Computed values

compound	space group	case	functional	result
LiFeAs2O7	C2	-	GGA-PBEsol	unit cell dimension a 6.664 Å; unit cell dimension b 8.336 Å; unit cell dimension c 4.789 Å
Ag3CuAl3(110) surface	I4mm	6.3 Å film	HISS	calculated band gap 0.0 eV
Li2Nb2Se3S(11-20) surface	P3m1	6.9 Å film	r²SCAN+D3(BJ)-ATM	ionization potential 4.2 eV
BaCaMg	I4mm	-	N12-SX	N(E) within ~0.4 eV of E_F 0.891 states/eV per atom
MoAlCu4	C2	-	r²SCAN	net magnetic moment μ 0.1 Bohr magnetons per atom
Sn3Ge7Si2	P3m1	neutral Ge monovacancy (V_Ge) (site 2 of 7), 36-atom cell, from the pure elements	r²SCAN	defect formation enthalpy ΔH_f 2.4 eV
Ba2AuO2Br	R-3m	neutral Au on the Br site (Au_Br), 24-atom cell	HSE	mean outward relaxation of the nearest neighbours around the defect 0.003 Å; largest displacement of a host atom 0.009 Å
Hf5ZrCoIn2	Amm2	-	PET-OMat-S (machine-learned potential)	atomic volume 21 Å^3/atom